DFT results

r2SCAN+rVV10 gives an antipolar o-HfO₂ (011) film (Pbca, freestanding, 8 cation layers thick) (Miller indices referred to a 10.0 × 5.2 × 5.0 Å cell, clean surface) (remark: not checked against measurements) a surface energy γ (mean of both faces) of 2.19 J/m^2, an E − E(bulk monoclinic P21/c) of 640.8 meV per cation, an energy of the uncleaved crystal above the bulk monoclinic phase (space group P21/c) of 24.0 meV per cation and a vacuum-level difference ΔE_vac between the two sides (absolute value) of 0.00 eV.